Calculated properties

Q: What does r²SCAN give for lammerite (Cu3(AsO4)2) in P21/c?
A: The net magnetic moment is 0.0 μB/atom.

Q: What does r²SCAN+rVV10 give for EuGa2I6 in R3, #146?
A: The net magnetic moment is 0.8 μB/atom.